First-principles data

We ran r2SCAN on Ni2Ag2In5Bi (space group P3m1) (-3% biaxial strain parallel to (0001)) and found that its εzz (z normal to the (0001) plane) is 5.289 %.
We ran PBEsol on CrRh (space group R-3m) (remark: not the ground state; doubtful) and found that its E_form is 0.0 eV/atom.
When CaPdAl2Ge (space group I4mm) is calculated with HSE06, the density of states within about 0.2 eV of the Fermi energy is 0.181 states/eV per atom.
We ran B3LYP on La2TaNbN4O2 (space group Pm) and found that its computed band gap Eg is 2.5 eV.